First-principles data

Formula & System & Functional & Remark & ¹⁷O QCC (C_Q) [MHz] \\
\hline
InGaZnO$_{4}$ quenched into the amorphous state at 270 K ps⁻¹ & O atom (bonded to 4 Zn at 1.87 to 1.94 Å), pristine, quenched model 5 & HSE06 on r2SCAN geometries & such values missed their lab check; a learned potential made the glass & 0.67 \\